MgIn2S4(103) surface in Imma, #74 / r2SCAN / γ_surf: 0.59 J/m²
LaBi3Ti3O12 in Pc / r2SCAN+rVV10 / magnetic moment per atom: 0.00 Bohr magnetons per atom
MgHf3N4 in C2/m, #12 / r2SCAN / magnetic moment per atom: 0.00 Bohr magnetons per atom
ScSF(010) surface in Cmcm, #63 / r2SCAN / γ_surf: 0.33 J/m²
IrV3O9 in C2/c, #15 / r2SCAN / G-modulus: 28 GPa / E: 70 GPa
Hg3Cd8MnTe12 in P1 / r2SCAN+rVV10 / formation energy from the elements: -0.43 eV/atom
YZnSn2 in P4/nmm, #129 / r2SCAN+rVV10 / average volume per atom: 22.9 A^3/atom
UPt4 in Imma / r2SCAN / magnetic moment per atom: 0.00 Bohr magnetons per atom
Ruddlesden–Popper Li2SrTa2O7(001) surface in I4/mmm, #139 / r2SCAN / VBM depth below vacuum: 5.43 eV
YSBr in Pmmn, #59 / HSE06 / calculated E_g^dir: 3.85 eV
TiTaSe(001) surface in P4/nmm, #129 / r2SCAN+rVV10 / γ_surf: 0.26 J/m²
Ir32PtIn15B32 in C2/m / r2SCAN / magnetic moment per atom: 0.00 Bohr magnetons per atom
RbNa2Au3Bi2 in R-3m, #166 / r2SCAN+rVV10 / calculated E_g^dir: 0.16 eV / bandgap calculated with spin–orbit coupling (SOC): 0.00 eV
MnP-type NiSi(011) surface, NSP calculation / r2SCAN / work function: 4.79 eV [experiment: NiSi (Pnma): work function = 4.82 eV]
spinel CdIn2O4 in Fd-3m, #227, neutral O-site vacancy / r2SCAN / net magnetic moment of the vacancy supercell relative to the pristine supercell: 0.00 μ_B
Sc4CoAs in P4/mcc, #124 / r2SCAN / weighted surface energy of the Wulff shape: 1.16 J/m² / equilibrium morphology flatness: 1 / degree of elongation of the equilibrium particle shape: 1.18 / sphericity of the Wulff shape: 0.96 / nanoparticle formation energy (size 5 nm): -0.366 eV/atom